Simulation summary

| crystal | case | functional | remark | C_Q(⁶⁷Zn) [MHz] | EFG tensor asymmetry |
|---|---|---|---|---|---|
| amorphous InGaZnO4 generated with a cooling rate of 3 K/ps | Zn atom (neighbours O at 1.89, 1.93, 2.09 and 2.23 Å; nearest metal Zn at 2.91 Å; 2.14 Å from the defect) at an O vacancy (charge +2; the missing O was bonded to 1 In, 1 Ga and 2 Zn; nearest metals Zn at 2.1 Å, Zn at 2.2 Å, Ga at 2.2 Å, In at 2.3 Å and Ga at 2.9 Å) | LAK on r2SCAN geometries | such values missed their lab check; a learned potential made the glass | -30.4 | 0.62 |